Calculated properties

Compound & Space group & Case & Theory & Remark & Result \\
\hline
wurtzite GaN & P63mc & Be on Ga's site next to interstitial F, charge -1, spin 1/2, about Cs symmetry, nucleus: F with 1 Be at 1.54 Å, part of the defect, 2.05 Å from the atom with the most spin & DD-PBE0 on HSE06 geometries & - & ¹⁹F isotropic hfc constant 509 MHz; axial component b of the fluorine-19 hyperfine interaction (A∥ = a_iso + 2b) 213 MHz; spin density integrated over the atom's Voronoi cell 0.106 electrons \\
1.4×10²¹ cm⁻³ Be-doped GaAlAs₂ (P-4m2 host, Ga-site dopant fraction 12.5%) & - & non-SOC calculation, ordered alloy host at its undoped r2SCAN lattice constants, periodic neutral impurity array & HSE06 on r2SCAN geometries & not checked against measurements & number of mobile holes per impurity atom 1; calculated EC − EV of the undoped host 1.824 eV \\
fluorinated β-Ga₂O₃(010) with 11.6 F/nm² & - & ligand transfer F* + TiBr4 → Br* + TiFBr3, which hands Br to a top Ga atom (originally bonded to 3 F and 2 O), cell area 1.37 nm² & HSE06-D3(BJ)//r2SCAN+rVV10 & not checked against measurements; the surface is metastable, as it has a lower form & reactant adsorption energy before reaction (negative means binding) -1.62 eV; energy of reaction between the separated reactants and the separated products -0.87 eV; reaction energy before product desorption, relative to the separated reactants -1.48 eV; E_des of the gaseous product 0.61 eV \\
the reaction Rh(acac)3* → Rh(acac)2* + acac* on Rh(211) precovered with 0.6 CH3 per nm² & - & 1.78 nm² cell, acac: acetylacetonate & RPBE//rev-vdW-DF2 & DFT didn't follow the whole path; the clean surface's value is doubtful & transition-state destabilisation relative to the clean surface, both energies referenced to the gas (positive = less stable) -0.44 eV \\
α-quartz SiO₂(0001) with 9.7 geminal silanols per nm² & - & band of the symmetric Si-C stretch of CH3 bonded to Si (mixed with the symmetric Si-O stretch of O bonded to two Si; one mode per cell) at the reacting site after the step O-H* + SiMe3(NMe2) → O-SiMe3* + HNMe2, simulation cell of 1.4 nm² & r2SCAN+rVV10 & the product may have lower forms; less sure, as it couples to atoms that were held & assigned motion's contribution to the vibrational band 72 % \\
gaseous WCl5(NMe3) & - & name: pentachloro(trimethylamine)tungsten & binary-encounter-Bethe (BEB) theory on Hartree-Fock orbitals with an ωB97M-V threshold & not checked against measurements; its ionization threshold is unsure & peak total electron-impact ionisation cross-section 28.8 Å²; peak position of the electron-impact ionization cross section 74 eV \\
reaction chd* → cyclo[CH2CHCHCHCHCH]* + H* on Ru(0001) precovered with 1.3 dmpd per nm² & - & 1.59 nm² cell, chd: 1,3-cyclohexadiene, dmpd: 2,4-dimethylpentadienyl & optB88-vdW//rev-vdW-DF2 & the same calculation in rev-vdW-DF2 missed its lab check on clean surfaces' barriers; any barrier to entering the layer is left out & transition-state energy referenced to the vapor-phase reactant -1.81 eV \\
product complex of the gas-phase protolysis NiCp(NO) + HI → NiI(NO) + CpH & - & multiplicity: singlet & ωB97M-V//ωB97X-D3(BJ) & not checked against measurements; spin-contaminated & relative enthalpy at 298 K (vs. separated reactants) -37.1 kJ/mol \\
SiH3SiH2 adsorbed on Ir(211) precovered with 12.8 F per nm² & - & 1.09 nm² cell & rev-vdW-DF2 & the layer rearranges into a higher form than its reference, and a lower one may exist; an adsorbate has partly split; an adsorbed state may be short-lived & net Bader charge of the adsorbate 2.06 e; work-function difference between the surface with and without the adsorbate -0.93 eV; harmonic ν_max of the adsorbate 2205 cm-1 \\
zircon (ZrSiO₄) & - & N on the O site (NO), charge +2, spin 1/2, about C1 symmetry, nucleus: Zr with 8 O at 2.04 to 2.53 Å, 3.43 Å from the atom with the most spin & DD-PBE0 on HSE06 geometries & a lower, rearranged state exists & CQ(⁹¹Zr) -44.8 MHz; spin density integrated over the atom's Voronoi cell 0.005 electrons \\
adsorbate-free β-Si₃N₄(0001) & - & N atom (bonded to N, and to N and Si of the surface) of intact adsorbed N2O, surface coverage 0.67 nm⁻² & r2SCAN ΔSCF on r2SCAN+rVV10 geometries & its lab check passed, but had no case like this; the surface is metastable, as it has a lower form & initial-state contribution to the N 1s core-level shift relative to the substrate peak 4.64 eV \\
bare TiN(100) surface & - & ordered monolayer of the alkyne C20H38 (R-C≡CH → RCC* + ½ H2, R = octadecyl) & BEEF-vdW on rev-vdW-DF2 geometries & this kind of calculation missed its lab check & optimal packing density among 3.2, 3.74 and 4.48 (lowest energy per molecule) 4.48 molecules/nm² \\
rutile GeO2 & P42/mnm & Sb on Ge's site next to a vacancy of Ge, charge -2, spin 1/2, about C1 symmetry, nucleus: Sb with 6 O at 1.86 to 2.04 Å, part of the defect, 4.44 Å from the atom with the most spin & PBEsol on HSE06 geometries & the isotropic part lacks core polarization; in a test radical the isotropic part was over 25% off the all-electron value & ¹²¹Sb isotropic hyperfine parameter a -11.1 MHz; anisotropic HFCC A_dip(¹²¹Sb) (with A∥ = A_iso + 2A_dip) 0.19 MHz \\
In-Ga-Zn oxide (amorphous, 2:1:3 metal atomic ratio) & - & Ga atom (bonded to 4 O; 3.08 Å from the defect) at an O vacancy holding one H (charge -1; as H on metal; the missing O was bonded to 2 In and 1 Ga; nearest metals Ga at 2.0 Å, In at 2.4 Å, In at 2.4 Å, Zn at 3.1 Å and Ga at 3.1 Å) & LAK on r2SCAN geometries & such values missed their lab check; a learned potential made the glass; it may ionize in a larger cell; metals trap two of the electrons, and in HSE06 such forms are almost never as stable as charge +1; includes a lasting rearrangement of the glass & C_Q (e²qQ/h) of ⁷¹Ga 15.1 MHz \\
As vacancy close to the interface between Al₂O₃ and the As-terminated GaAs(001) surface & - & 3.6 Å into the GaAs from interface 1, the upper As-terminated (001) face of GaAs against Al2O3, at a site bonded to 4 Ga, Fermi level at the VBM of GaAs, against grey As & HISS & one site in one model; not converged with the cell's size; not checked against measurements & E_form(q = -1) 4.27 eV \\
the sublimation Y2(OtBu)2(C5H5)4(s) → Y2(OtBu)2(C5H5)4(g) & - & molecular crystal, space group P21/c, 2 formula units per primitive cell, hypothetical packing copied from the Er analogue & rev-vdW-DF2 & this method missed its lab check on differences between like compounds & zero-point energy contribution to the sublimation enthalpy -2.3 kJ/mol \\
BAs & F-43m & in compression along [110], other stresses relaxed & r2SCAN & - & true compressive stress at 0.8% compression 2.60 GPa; true compressive stress at 2% compression 6.81 GPa; true compressive stress at 4% compression 14.4 GPa; true compressive stress at 6% compression 23.0 GPa; true compressive stress at 8% compression 32.5 GPa; true compressive stress at 10% compression 43.2 GPa \\
bare MgO(100) surface & - & ordered monolayer of C6H6O (R-OH → RO* + H*, R = phenyl, H* on a surface anion), 3.25 × 10¹⁴ molecules/cm², 2 per cell & rev-vdW-DF2 & not checked against measurements; protons moved, so the layer isn't quite the equation's product & SAM formation energy per molecule vs the unfunctionalized surface and gas-phase precursor (negative if exothermic) -1.16 eV; areal reaction energy ΔE/A (uncoated surface and gas as reference, ΔE < 0 favorable) -3.8 eV/nm² \\
bare NiAl(110) & - & ordered monolayer of the phosphonic acid C11H26NO3P (R-PO(OH)2 → RPO3H* + ½ H2, R = 11-aminoundecyl) & BEEF-vdW on rev-vdW-DF2 geometries & this kind of calculation missed its lab check & grafting density that minimizes the energy per molecule (candidates 3.46 and 4.33) 4.33 molecules/nm² \\
Si–N bond-breaking reaction of Si(NHSiH₃)(NH₂)₂-NH₂ (a cluster representing silicon nitride) with HF and HCl in water & - & associative route in 1 M pre-associated etchant with 3 extra explicit solvent waters & ωB97M-V/C-PCM//B3LYP-D4 & this method missed its lab check; in ωB97M-V/SMD it lies below a neighboring minimum, so is no barrier from that side & ΔG‡ of TS2 (2 H transfers) measured from the separated reactants at 25 °C -50.5 kJ/mol \\
additional Cl atom in a-W₂C & - & mean of the per-cell values & r2SCAN & not checked against measurements; the glass itself settled at a saddle, which makes this unsure; a learned potential made the glass & zero-point correction to the activation energy of permeation from Cl₂ gas 0.03 eV \\
reaction Al(CH3)2Cl* → Al(CH3)2* + Cl* on Al-terminated θ-CuAl2(001) precovered with 2.2 hfac per nm² & - & 1.83 nm² cell, hfac: hexafluoroacetylacetonate & RPBE//rev-vdW-DF2 & the layer has a lower arrangement that the search missed; the surface itself rearranges; counts from the reactant's rearranged layer; the top may be too high, as its layer is in a higher form than the reactant's; the search may have missed a lower arrangement of the layer; it binds differently on the clean surface; the clean surface's cell may differ in width & transition-state destabilisation relative to the clean surface, both energies referenced to the gas (positive = less stable) 1.68 eV \\
cubic diindium trioxide & - & Mo-Ga pair (MoIn–GaIn), charge +1, spin 1, on the In site with 6 O at a mean 2.18 Å and the In site with 6 O at a mean 2.19 Å, about C1 symmetry, nucleus: In with 6 O at 2.13 to 2.27 Å, 3.33 Å from the atom with the most spin & HSE06 & the isotropic part lacks core polarization & isotropic hyperfine coupling constant a_iso for ¹¹⁵In 87.2 MHz; b(¹¹⁵In) (A∥ = a + 2b) 1.24 MHz \\
SiH₃SiH₂SiH₂ at Ni-terminated Ni₂Si(100) (δ phase, b < a < c axis convention) precovered by 5.7 Cl per nm² & - & A = 1.05 nm² & optB88-vdW//rev-vdW-DF2 & the same calculation in rev-vdW-DF2 missed its lab check on clean surfaces; an adsorbate has partly split & formation energy referenced to gas-phase SiH₄ and H₂ -1.52 eV; adsorption energy penalty vs. the clean surface (positive = weaker binding) 1.77 eV \\
Mo3Al & Pm-3n & Y migration by the vacancy mechanism, on Mo's site, paired with a vacancy of Mo, rich limits set by the pure elements or spontaneous vacancies, ignoring other compounds & PBEsol on r2SCAN geometries & the same calculation in r2SCAN missed its lab check; diffusion in real samples may be far faster & activation energy of diffusion with equilibrium vacancies, Mo-rich 6.29 eV; activation energy of diffusion with equilibrium vacancies, Al-rich 5.98 eV \\
monoclinic tetraboron carbide & Cm, No. 8 & Mn in an interstitial position (Mnᵢ) & r2SCAN with HSE06 band edges & a lower state may be missing; less sure for a partly filled d or f shell; the host's gap may be too narrow & (+1/+2) charge transition level above the VBM 1.14 eV; (+1/+2) charge transition level below the CBM 2.66 eV; (0/+1) charge transition level above the VBM 1.81 eV; (0/+1) charge transition level below the CBM 1.98 eV; (-1/0) charge transition level above the VBM 2.76 eV; (-1/0) charge transition level below the CBM 1.04 eV \\
stibnite diantimony trisulfide & Pnma, No. 62 & Ru in an interstitial position (Ruᵢ) & DD-RSH-CAM & a lower state may be missing; less sure for a partly filled d or f shell; this method missed its lab check & (+2/+3) charge transition level above the VBM 0.47 eV; (+2/+3) charge transition level below the CBM 1.34 eV; (-2/+2) charge transition level above the VBM 1.26 eV; (-2/+2) charge transition level below the CBM 0.55 eV; (-4/-2) charge transition level above the VBM 1.43 eV; (-4/-2) charge transition level below the CBM 0.38 eV \\
a-GaZnO (Ga:Zn = 1:1) & - & O atom (bonded to 2 Ga and 2 Zn; 3.50 Å from the defect) at interstitial H (charge -1; as a hydroxyl; nearest metals Zn at 2.3 Å, Zn at 2.5 Å, Zn at 2.6 Å, Zn at 2.6 Å and Ga at 2.8 Å) & r2SCAN & not checked against measurements; a learned potential made the glass; metals trap two of the electrons; without the cell's charged background, about 0.2 eV higher per unit of positive charge; with the core hole its sign may differ & O 1s binding energy shift without final-state effects, relative to the O average in the defect-free film -0.57 eV; change in the atom's initial-state O 1s binding energy on introducing the defect 0.17 eV \\
O at an interstitial site in amorphous InGaZnO₄ formed by cooling at 270 K/ps & - & - & HSE06 & a learned potential made the glass; not checked against measurements, and a related check on crystals missed & standard deviation over sites of the (0/-2) transition level above the valence band maximum 0.22 eV \\
OH-covered monoclinic HfO₂(1̄11) (2.3 terminal OH nm⁻², 2.3 bridging OH nm⁻²) & - & band of the Hf-O stretch of O bonded to Hf and Si (mixed with the bend of SiH bonded to Hf and two O; the lower in wavenumber of 2 such; one mode per cell) at the reacting site after the step O-H* + SiH3(NSi2H6) → O-SiH3* + disilazane, simulation cell of 1.3 nm² & PBEsol & such values missed their lab check in r2SCAN+rVV10; the product may have lower forms; less sure, as it couples to atoms that were held & harmonic frequency 433 cm-1 \\
monoclinic zirconium(IV) oxide & P2₁/c, No. 14 & Sr-Nb pair (SrZr–NbZr), charge -2, spin 1/2, about C1 symmetry, nucleus: Zr with 7 O at 1.99 to 2.31 Å, 3.92 Å from the atom with the most spin & DD-PBE0 on HSE06 geometries & not checked against measurements & CQ(⁹¹Zr) -34.9 MHz \\
monoclinic Al₇BN₈ & Cm, No. 8 & Re on the B site (ReB), alloy with an ordered atomic arrangement & HSE06 & - & ZPL for capture of a valence-band hole (initial charge state 0) 2.87 eV; Franck–Condon shift for hole capture at charge 0 0.69 eV; average phonon energy ⟨ħω⟩ for hole trapping at a defect of charge 0 85 meV; lower-bound Huang-Rhys factor for capture of a hole by the defect with charge 0 8.1; classical energy barrier for hole capture by multiphonon emission at charge 0 1.72 eV; PL peak position for radiative hole capture by the 0 charge state 2.18 eV \\